formula  space group  system  theory  result
AlCoLa  C2/m  -  MACE-MPA-0 (machine-learned potential)  cell volume per atom 20.1 Å³/atom
PbSn3Se2Te2  Fmm2  -  rMS-RPBEl  E_f -0.30 eV atom⁻¹
ZnSiN2  R3m  +6.75% shear strain between [1-100] and [0001]  DD-r²SCANH  calculated direct band gap 2.344 eV
Al2GaSc2N5  R3m  -  HISS  calculated direct band gap 3.345 eV